Computed values

With DFT-r2SCAN, we obtain for GeS4Sc6 (0 0 1) (Cmcm) (terminated by a half-occupied layer of Sc, with S and Sc beneath) an outward relaxation of surface Sc atoms relative to the slab center of -0.35 Å.

With DFT-r2SCAN, we obtain for Ca3PtZn3 (2 0 -1) (C2/m) (Ca-terminated, with Ca, Ca and Zn beneath) an outward relaxation of surface Ca atoms relative to the slab center of -0.17 Å.

With DFT-r2SCAN, we obtain for calcium orthovanadate (2 0 1) (C2/m) (O-terminated, with 2 O beneath) an outward relaxation of surface O atoms relative to the slab center of 0.22 Å.

Calculations on Na2O3Zn2 (0 1 0) (P2_1/c) (Na-terminated, with Zn beneath) with DFT-r2SCAN yield an outward relaxation of surface Na atoms relative to the slab center of 0.03 Å.